{"compound": "Zr3GaN", "space_group": "Cmcm, #63", "system": "[001] axis strained uniaxially by +2%", "method": "PBEsol", "density of states within about 0.2 eV of the Fermi level [states/eV per atom]": 0.604, "energy relative to the unstrained cell [meV/atom]": 4.637, "uniaxial stress, positive in tension [GPa]": 4.426}
{"compound": "WTiIr2O8", "space_group": "Cmm2, #35", "method": "r2SCAN", "calculated band gap [eV]": 0.8}